1. IrNiO$_4$, (001)-oriented slab, about 10 Å thick (on the ordered crystal's own axes): MS1 density of states within about 0.2 eV of the Fermi level 0.487 states/eV per atom, spin polarisation near the Fermi level 16.86 %, largest spin moment on one atom 1.058 μB